Simulation summary

When a neutral P antisite on the Sb site (PSb) (site 1 of 4) in Al3In2PSb4 (Imm2, No. 44) (50-atom supercell, elemental reference states) is calculated with MACE-MPA-0 (machine-learned potential), the defect formation enthalpy ΔHf is -0.33 eV. When Ga on the Ge site (GaGe) in L12 Ni3Ge (1/8 substitution) is calculated with DFT-r2SCAN, the near-Fermi-level density of states (DOS, window half-width ≈ 0.4 eV) is 0.705 states/eV per atom.